DFT results

Task: estimate the DFT-PBEsol result for ScAg₂InO₄ in P-3m1.
Answer: electron effective mass m* 0.38 m_e